Simulation summary

| Compound | System | Method | Remark | Result |
|---|---|---|---|---|
| substrate-free HfO₂ film 3 cation layers thick, cut parallel to the (111) plane of the monoclinic P21/c crystal | with 4 × (O replaced by 2 F) on each face per 49 Å² cell | r²SCAN+rVV10 | not checked against measurements; the k-mesh can miss a band edge | mean IE of the two faces 9.92 eV; electron affinity E_vac − EC (avg. of both sides) 4.90 eV; calculated Eg (counting any surface states) 5.0 eV |
| substrate-free Hf₀.₅Zr₀.₅O₂ film 5 cation layers thick, cut parallel to the (-111) plane of the monoclinic P21/c crystal | Hf and Zr in alternate planes, with 4 × (O added as a peroxide) on each face per 44 Å² cell | r²SCAN+rVV10 | the same calculation in HSE06 missed its lab check; the k-mesh can miss a band edge | bulk-referenced ionization potential on the side with the higher vacuum level 8.90 eV; IP (bulk VBM, lower-vacuum-level side) 8.85 eV |
| slab model of the orthorhombic Pca21 ZrO₂ (100) surface (free-standing, 8 cation layers) | polar axis c, with 2 H2O taken up on each face per 26 Å² cell | one-shot HSE06 on r²SCAN+rVV10 orbitals and geometries | this method missed its lab check; sensitive to the arrangement of H; the k-mesh can miss a band edge | mean bulk-based ionization potential (IP) of the top and bottom surfaces 7.04 eV |